- Ba12AlZn2 (I4/m): DFT (PBEsol) average DOS within approximately ±0.4 eV of the Fermi level 1.176 states/eV per atom, G$_{Hill}$ 8.07 GPa, Hill Young's modulus E$_H$ 19.77 GPa, elastic constant C$_{11}$ 17.97 GPa, elastic constant C$_{12}$ 9.52 GPa, elastic constant C$_{13}$ 6.19 GPa